Crystal & Space group & Case & Functional & Remark & Result \\
\hline
CrNTi & P4/nmm, No. 129 & (100)-oriented surface, film 7.3 angstroms in thickness & GGA-PBEsol & doubtful & work function Φ 3.68 eV \\
α-sodium monouranate & - & Mg$_\text{Na}$, site fraction 1/8 & HSE & - & theoretical largest E$_g$ near the Fermi energy 2.307 eV; theoretical HOMO-LUMO energy gap ΔE$_{HL}$ 0.088 eV; net spin magnetisation per cell 1 μ_B; maximum spin magnetic moment on a single atom 0.395 μ_B \\
Mg$_4$Pt$_5$Y & P4/mmm, No. 123 & (101)-oriented surface, film 9.8 angstroms in thickness & GGA-PBEsol & - & N(E) within ~0.2 eV of E$_F$ 0.342 states/eV per atom \\
AlCr$_5$ & P4/mmm, No. 123 & (110)-oriented surface, film 6.1 angstroms in thickness & GGA-PBEsol & doubtful & specific surface energy 3.05 J m-2 \\